LDA gives rhombohedral Ru2RhNi2Ga5 in R-3m (-0.5% axial strain in the [0001] direction) a DOS within ~0.2 eV of E_F of 0.407 states/eV per atom, an E_strained − E_unstrained of 0.254 meV atom⁻¹ and a uniaxial stress (tension positive) of -1.210 GPa.
HSE06 gives rhombohedral ZrHf2SiC4 in R3m (fixed ZrNb2SiC4 cell) a DOS within ~0.2 eV of E_F of 0.098 states/eV per atom.
r2SCAN gives cubic MoMnIrGe in F-43m (+2% axial strain in the [001] direction) (remark: doubtful) a DOS within ~0.2 eV of E_F of 0.321 states/eV per atom, an average band velocity magnitude at E_F of 3.112 10⁵ m/s, a near-E_F spin polarization of 80.43 %, a maximum site-projected spin moment of 3.289 μB, an element-resolved orbital moment for the most magnetic element of 0.048 μB and an E_strained − E_unstrained of 3.498 meV atom⁻¹.
r2SCAN gives Sc2FeCo3 in R-3m (+1.6% biaxial strain in the (0001) plane, other dimensions held) a DOS within ~0.2 eV of E_F of 0.692 states/eV per atom, a near-E_F spin polarization of -48.94 % and a maximum site-projected spin moment of 2.678 μB.
HSE12s predicts that YRu3B2 in P6/mmm has a DOS within ~0.2 eV of E_F of 0.498 states/eV per atom.
HSE06 gives tetragonal ZrIr2Au in P4/mmm a DOS within ~0.2 eV of E_F of 0.531 states/eV per atom and an average band velocity magnitude at E_F of 5.240 10⁵ m/s.
r2SCAN predicts that tetragonal Mn8Sn in I4/mmm (+2% axial strain in the [001] direction) has a DOS within ~0.2 eV of E_F of 1.029 states/eV per atom, an E_strained − E_unstrained of 2.913 meV atom⁻¹ and a uniaxial stress (tension positive) of 4.005 GPa.
SCAN+rVV10 gives trigonal ZrTaSTe3 in P3m1 (+1.5% biaxial strain parallel to (0001)) a DOS within ~0.2 eV of E_F of 0.622 states/eV per atom, an E_strained − E_unstrained of 2.983 meV atom⁻¹ and a direction-averaged in-plane stress σ_ip (positive for tension) of 1.341 GPa.
PBEsol predicts that ScTiSnN in P-6m2 has a DOS within ~0.2 eV of E_F of 0.503 states/eV per atom.
LDA gives Pd2Si in P63/mmc (at 20 GPa) a DOS within ~0.2 eV of E_F of 0.403 states/eV per atom.
r2SCAN gives tetragonal V5CrFe4 in P4/mmm (remark: doubtful) a DOS within ~0.2 eV of E_F of 0.628 states/eV per atom, a near-E_F spin polarization of 13.58 %, a maximum site-projected spin moment of 2.520 μB and an element-resolved orbital moment for the most magnetic element of 0.043 μB.
LDA gives orthorhombic TaTe2 in Fmm2 a DOS within ~0.2 eV of E_F of 0.946 states/eV per atom and an average band velocity magnitude at E_F of 2.574 10⁵ m/s.
WC gives Nb3CrC3 in R3m a DOS within ~0.2 eV of E_F of 0.307 states/eV per atom.
SCAN+rVV10 predicts that cubic Pt2Zn in Fd-3m has a DOS within ~0.2 eV of E_F of 0.934 states/eV per atom.
LDA gives monoclinic Sb2Ga2Se3Te3 in P2/m (+3.6% [010]/[100] shear strain) a DOS within ~0.2 eV of E_F of 0.349 states/eV per atom.
TM predicts that In3B2PAs4 in Imm2 has a DOS within ~0.2 eV of E_F of 0.053 states/eV per atom.
WC predicts that tetragonal Pt5NiAg4 in P4/mmm has a DOS within ~0.2 eV of E_F of 0.791 states/eV per atom, a near-E_F spin polarization of -20.79 % and a maximum site-projected spin moment of 0.820 μB.
LDA gives ScRh2CoB in P4/mmm a DOS within ~0.2 eV of E_F of 0.659 states/eV per atom, a near-E_F spin polarization of -19.37 % and a maximum site-projected spin moment of 0.591 μB.
TM gives hexagonal PdPtGe in P6_3mc (+2.4% biaxial strain parallel to (0001)) a DOS within ~0.2 eV of E_F of 0.374 states/eV per atom.
PBEsol predicts that LaCoSn6 in P4/mmm has a DOS within ~0.2 eV of E_F of 0.907 states/eV per atom.
rMS-RPBEl predicts that CuNi2In in I-4m2 (on the lattice of PtNi2In) has a DOS within ~0.2 eV of E_F of 0.648 states/eV per atom, an average band velocity magnitude at E_F of 4.468 10⁵ m/s and a maximum site-projected spin moment of 0.000 μB.
r2SCAN gives 4H-Ag in P63/mmc (-3% uniaxial strain along [0001]) a DOS within ~0.2 eV of E_F of 0.266 states/eV per atom and an average band velocity magnitude at E_F of 14.21 10⁵ m/s.
PBEsol predicts that orthorhombic AgSbTe2 in Cmmm has a DOS within ~0.2 eV of E_F of 0.410 states/eV per atom.
WC gives MnCo2PdNi4 in Pmmm a DOS within ~0.2 eV of E_F of 1.449 states/eV per atom, a near-E_F spin polarization of -38.34 % and a maximum site-projected spin moment of 2.782 μB.